First-principles data

antipolar o-ZrO2 (Pbca) with 6.25% Y cation substitution compensated by 1.56% vacancies on the O sublattice, epitaxially strained to the (111) plane of the polar phase at -3% biaxial strain, in its own lowest-energy orientation, single Zr30Y2O63 SQS by HSE06 on r2SCAN+rVV10 geometries (remark: not checked against measurements) -> top of the occupied states relative to that of the polar orthorhombic Pca2_1 film, anion-aligned -0.09 eV, conduction band edge relative to that of the polar Pca21 film, with levels aligned at the anions -0.16 eV